Calculated properties

We ran HSE06 on WCoNi (No. 5) and found that its DOS near E$_{F}$ (about ±0.4 eV) is 0.513 states/eV per atom.
When a neutral Ar interstitial in BaPtAs2O8 (C2/m) (36-atom cell) is calculated with DD-RSH-CAM, the calculated largest E$_{g}$ near the Fermi energy is 5.464 eV and the calculated occupied-unoccupied gap is 5.464 eV.
We ran TM on the (100) surface of LaRu2Ge2 (I4/mmm) (6.4 Å film) and found that its DOS near E$_{F}$ (about ±0.2 eV) is 0.772 states/eV per atom.
We ran PET-MAD-S 1.6 (machine-learned potential) on Hf6GaSb2 (P-62m) and found that its V/N is 21.1 Å³/atom.
When the (100) AgIBr$_{2}$ surface (No. 12) (14.7 Å thin film) is calculated with LDA (remark: doubtful: it includes the strain energy of another functional's geometry), the surface energy per unit area is 0.17 J/m².
When the (100) gamma-SrRh$_{2}$As$_{2}$ surface (4.0 Å thin film) is calculated with LDA, the E$_{vac}$ − E$_{F}$ is 4.69 eV.
We ran mTASK on the (11-20) surface of MgCuAs (P63mc) (6.1 Å film) and found that its ionization energy is 3.97 eV.
We ran PET-MAD-S 1.6 (machine-learned potential) on the neutral point defect $\mathrm{V_{Ti}}$ in TiMoAl$_{6}$ (No. 123) (supercell size: 32 atoms, reference: pure elements) and found that its defect formation enthalpy ΔH$_{f}$ is 3.12 eV.
We ran PBEsol+DMFT on the neutral point defect $\mathrm{V_{In}}$ in NbMn$_{4}$In (No. 216) (24 atoms/cell) and found that its largest persistent d-electron local moment in the paramagnet is 3.170 μ_B and its largest instantaneous d-shell magnetic moment is 3.450 μ_B.
We ran LDA on the neutral point defect $\mathrm{Ni_{Ir}}$ in IrRh$_{2}$NiAl$_{4}$ (No. 166) (supercell size: 32 atoms, reference: pure elements) (remark: doubtful: it includes the strain energy of another functional's geometry) and found that its defect formation enthalpy ΔH$_{f}$ is 0.88 eV.
We ran r²SCAN on the neutral point defect $\mathrm{V_{Ga}}$ (site 1 of 2) in InGa$_{4}$AlSb$_{6}$ (No. 3) (24 atoms/cell) and found that its mean outward NN displacement Δr around the defect is -0.167 angstrom and its maximum change in position of a host atom is 0.226 angstrom.
We ran r²SCAN on VPt$_{5}$Ni$_{6}$ (No. 71) and found that its V/N is 12.7 Å³/atom.